Calculated properties

At the SevenNet-l3i5 (machine-learned potential) level, YScIn2N4 (P2/m, #10) shows an E_form of -0.79 eV atom⁻¹.

At the DFT-r2SCAN level, a (11-20) slab of NbSiC2 (P6_3mc, #186) (8.0 Å thick film) shows a near-Fermi-level density of states (DOS, window half-width ≈ 0.2 eV) of 0.336 states/eV per atom.

According to PET-OMAD-S (machine-learned potential), In on the Ga site (In_Ga) in AuGaAl (I-4m2, #119) (1-in-8 doping, with +4.5% equibiaxial strain parallel to (001)) has an energy of substitution of 0.25 eV.

According to rigid-ion Morse (force field), Mg3ZnGe4O12 (C2, #5) has a shear modulus (VRH average) of 42.80 GPa, a Young's modulus (Voigt–Reuss–Hill average) of 104.2 GPa, a maximum zone-centre phonon frequency ω_max of the modelled cell of 919.1 cm⁻¹, an energy relative to the composition-weighted average of MgGeO3 and ZnGeO3 in their C2/c forms of 8.608 meV atom⁻¹, a Poisson's ratio (Hill) of 0.218 and a v_L (polycrystal) of 5.131 km s⁻¹.